Hf<sub>3</sub>Ge<sub>2</sub> [P4/mbm, No. 127], Hf-site vanadium (6-fold site), 1 of 18 replaced by DFT-PBEsol → DOS within ~0.4 eV of E<sub>F</sub> 0.615 states/eV per atom
WMoO<sub>4</sub>, isolated sheet by DFT-PBEsol → ionisation energy 6.54 eV
MoRu<sub>3</sub> [Fm-3m, No. 225] by DFT-PBE (remark: doubtful: the cell and its end members may not have kept one structure) → mixing enthalpy (reference states: Mo and Ru, both in space group Im-3m) -42.13 meV/atom
RhCu<sub>5</sub>Al<sub>6</sub> [Pmmm, No. 47], point defect Rh<sub>Cu</sub><sup>0</sup> (next to 8 Al, 5 Cu and 1 Rh), 24-atom supercell by DFT-r2SCAN → DOS within ~0.4 eV of E<sub>F</sub> 0.232 states/eV per atom
SnMoS<sub>4</sub>, point defect Ta<sub>Mo</sub> in a sheet, doped with 16.7% tantalum by DFT-PBEsol → work function Φ 5.97 eV
LaOI (lanthanum oxide iodide) [P4/nmm, No. 129], isolated sheet, 1 layer thick by r2SCAN+D3(BJ) → cleavage energy 0.27 J/m^2
L10 NiPd by DFT-PBEsol → bulk modulus B<sub>0</sub> 210 GPa
Na<sub>2</sub>LiS<sub>3</sub> [Amm2, No. 38] by PET-OMat-S (machine-learned potential) → highest Γ-point phonon frequency of the simulation cell 483.3 cm^-1
MoW<sub>2</sub>S<sub>6</sub> [Cm, No. 8] by PBE+D3(BJ) → highest Γ-point phonon frequency of the simulation cell 446.3 cm^-1, MoS<sub>2</sub>–WS<sub>2</sub> mixing energy (R3m endmembers as reference) -2.251 meV/atom
In<sub>3</sub>Al<sub>2</sub>BP<sub>3</sub>Sb<sub>3</sub> [P31m, No. 157] by DFT-PBEsol → ρ 4.777 g cm⁻³, ⟨d<sub>NN</sub>⟩ 2.327 Å, unit cell dimension a 7.163 Å, lattice constant c 6.785 Å, average distance from Al to its 4 nearest neighbors 2.597 Å, average distance from B to its 4 nearest neighbors 2.212 Å
TiTaSi<sub>4</sub> [P2<sub>1</sub>/m, No. 11] by DFT (LDA) (remark: doubtful: it includes the strain energy of another functional's geometry) → E<sub>form</sub> -0.50 eV per atom
WTeSe, isolated sheet by DFT (LDA) → ⟨d<sub>NN</sub>⟩ 2.590 Å, height difference Δz between the highest and lowest atoms 3.981 Å, unit cell dimension a 6.613 Å, lattice parameter b 6.925 Å, average distance from Te to its 3 nearest neighbors 2.766 Å, average distance from Se to its 3 nearest neighbors 2.531 Å
NaBiO<sub>3</sub> (sodium bismuthate(V)) [R-3c, No. 167] by SevenNet-l3i5+D3(BJ) (machine-learned potential) → Voigt–Reuss–Hill shear modulus 38.99 GPa, Hill Young's modulus E<sub>H</sub> 103.9 GPa, elastic stiffness coefficient c<sub>11</sub> 190.8 GPa, elastic stiffness coefficient c<sub>12</sub> 86.50 GPa, elastic stiffness coefficient c<sub>13</sub> 64.74 GPa, elastic stiffness coefficient c<sub>33</sub> 134.6 GPa
Y<sub>3</sub>InP<sub>2</sub>N<sub>2</sub> [P4/mmm, No. 123] by DFT-r2SCAN (remark: doubtful: the cell and its end members may not have kept one structure) → Y<sub>3</sub>InN<sub>4</sub>–Y<sub>3</sub>InP<sub>4</sub> mixing energy (Pm-3m endmembers as reference) 330.2 meV/atom
Sn<sub>2</sub>SSe<sub>3</sub> [Pc, No. 7], isolated sheet, 2L by rev-vdW-DF2 (remark: doubtful) → ionisation energy 6.17 eV
ZrPI, point defect Zr<sub>I</sub><sup>0</sup> in a sheet, 36-atom supercell by PBE0@PBE → calculated ε(lowest unoccupied) − ε(highest occupied) 1.269 eV, total spin moment per cell 1 Bohr magnetons, largest local magnetic moment (spin contribution) 0.240 Bohr magnetons
AlBN<sub>2</sub> [P3m1, No. 156], (11-20) facet, film thickness 5.7 Å by DFT-PBEsol → ionisation energy 5.15 eV
Zr6CN3 [R3], neutral N vacancy (site 2 of 3), 30-atom cell, from the pure elements by DFT (LDA) (remark: doubtful: it includes the strain energy of another functional's geometry) → formation energy E<sub>f</sub> 4.64 eV
luzonite-type InGa<sub>3</sub>As<sub>4</sub> by PET-MAD-S 1.6 (machine-learned potential) → V/N 24.2 Å³ per atom
2H-niobium disulphide, isolated sheet, 4L by DFT-r2SCAN → DOS within ~0.2 eV of E<sub>F</sub> 0.837 states/eV per atom
rhombohedral tungsten disulphide, isolated sheet, 2L by PBE+D3(BJ) → m<sub>e</sub>* 0.65 m₀
BaSrZrTiO6 [F-43m] by SevenNet-l3i5 (machine-learned potential) → bulk modulus B<sub>0</sub> 159 GPa
Ta<sub>3</sub>B<sub>4</sub> [Immm, No. 71], point defect V<sub>Ta</sub><sup>0</sup> (7-fold site), supercell size: 35 atoms, chemical potential limit: B-rich by DFT-PBEsol → formation energy E<sub>f</sub> 1.50 eV
Ru<sub>2</sub>Ir [Immm, No. 71], (100) facet, film thickness 5.4 Å by DFT-r2SCAN → DOS within ~0.2 eV of E<sub>F</sub> 1.163 states/eV per atom
Cu<sub>2</sub>ZnGeTe<sub>4</sub> [I-42m, No. 121], point defect Au<sub>Zn</sub>, 1 of 4 replaced by DFT-r2SCAN → unit cell dimension a 6.026 Å, lattice constant c 12.00 Å, average distance from the impurity site to the 4 nearest atoms 2.704 Å, ΔV/V (per-atom volumes) 0.080 %
Mg2Ti3O8 [C2/m], (100) surface, 14.6 Å film by PBE+U (remark: doubtful: it includes the strain energy of another functional's geometry) → surface energy γ 0.87 J/m^2
CaZnF<sub>4</sub> [C2/c, No. 15], point defect V<sub>Zn</sub><sup>0</sup>, 24-atom supercell by DFT-r2SCAN → total spin moment per cell 2 Bohr magnetons, largest local magnetic moment (spin contribution) 0.195 Bohr magnetons
MgZn<sub>3</sub>Si<sub>4</sub>N<sub>8</sub> [P1, No. 1] by DFT-PBEsol → ρ 4.460 g cm⁻³, ⟨d<sub>NN</sub>⟩ 1.817 Å, unit cell dimension a 5.019 Å, lattice parameter b 5.246 Å, lattice constant c 6.290 Å, average distance from Mg to its 4 nearest neighbors 2.070 Å
La<sub>3</sub>ScCo<sub>4</sub>Te<sub>4</sub> [P-43m, No. 215] by DFT-PBE → E<sub>form</sub> -0.70 eV per atom
ZrTi3O8 [C222], Ta substituting for Ti (site 2 of 2), 16.7% Ta by PBEsol0 (remark: doubtful) → total spin moment per cell 0.333 Bohr magnetons, largest local magnetic moment (spin contribution) 0.143 Bohr magnetons
Sb4AsPS4 [Cm] by PET-OMAD-S (machine-learned potential) → V/N 22.9 Å³ per atom
IrRh<sub>2</sub> [P-3m1, No. 164], (11-20) facet, film thickness 4.1 Å by MACE-MPA-0 (machine-learned potential) → surface energy γ 2.51 J/m^2